formula  symmetry  case  functional  remark  magnetization M [Bohr magnetons per atom]
NdNiAl2 intermetallic  Cmcm  uniaxially strained by +2% along [001], zero transverse strain  DFT-r2SCAN  doubtful: the run may have ended in a false, metastable or unconverged electronic or spin state  0.98